- CuHgTe<sub>2</sub> (space group I-42d), type: NaFeO2: the relaxation of a second structure type (r2SCAN) volume change on transformation to the α-NaFeO<sub>2</sub>-type structure -18.0 %, ΔE<sub>g</sub> (DFT) for the transition to the α-NaFeO<sub>2</sub>-type phase 0.00 eV